Compound  Symmetry  Theory  Remark  Energy of mixing from RbLi2BiCl6 and RbLi2BiBr6 in the R-3 structure [meV/atom]
BiBrCl₅Li₂Rb  P1  DFT (LDA)  doubtful: it includes the strain energy of another functional's geometry  -0.583